DFT results

When tetragonal Zr₄CaSr₃O₁₂ (P4̄2m) is calculated with SevenNet-l3i5 (machine-learned potential), the heat of formation is -3.22 eV/atom.
We ran PET-OMAD-S (machine-learned potential) on monoclinic AgZr₄ (C2/m) and found that its heat of formation is -0.03 eV/atom.
We ran HSE06+D3 on triclinic C₂₀H₁₃Br₂Sb (P1̄) and found that its theoretical bandgap is 3.84 eV.
We ran GW (G0W0 from HSE06) on monoclinic HfSn₂F₈ (C2/m) ((001)-plane biaxial strain: +1.5%, cell clamped out of plane) and found that its theoretical min. direct gap is 7.131 eV.
When rhombohedral HfLu₂SrO₆ (R3̄) is calculated with r2SCAN meta-GGA, the cell volume per atom is 14.9 Å³ per atom.
When orthorhombic IrUSi₂ (Immm) is calculated with r2SCAN meta-GGA (remark: doubtful), the heat of formation is -0.79 eV/atom.
We ran DFT (PBEsol) on cubic RuTi (Pm3̄m) (keeping the TiCo lattice) and found that its density of electronic states g(E) within roughly 0.2 eV on either side of the Fermi level is 0.262 states/eV per atom and its average Fermi velocity is 7.764 10⁵ m/s.
When monoclinic W₅Ta₂ (C2/m) (under biaxial strain of +1% in the (001) plane) is calculated with r2SCAN meta-GGA, the cell parameter a is 9.720 Å, the unit-cell parameter b is 4.574 Å, the c is 5.268 Å, the crystal density is 18.26 g/cm^3, the mean nearest-neighbour distance is 2.756 Å and the distance from tantalum to the closest atom in its first coordination shell is 2.775 Å.
We ran DFT (PBEsol) on rhombohedral CuAg₃Se₂ (R32) (under biaxial strain of -1% in the (112̄0) plane) and found that its density of electronic states g(E) within roughly 0.2 eV on either side of the Fermi level is 0.052 states/eV per atom, its energy difference ΔE with respect to the unstrained lattice is 1.267 meV per atom and its mean in-plane stress σ_∥ (positive = tensile) is -0.985 GPa.
When tetragonal Al₂NiFe (P4/mmm) is calculated with DFT (PBEsol) (remark: doubtful: differences from other cells or methods may come from unequal k-meshes, smearings or other settings; without LO-TO splitting), the maximum zone-center phonon frequency (no LO-TO splitting) is 393 cm⁻¹.
We ran PET-OMat-S (machine-learned potential) on Co4LiIn3 (P4/mmm) and found that its bulk elastic modulus is 106 GPa.
We ran r2SCAN meta-GGA on Zr3MoC4 (I4/mmm) and found that its cell volume per atom is 12.3 Å³ per atom.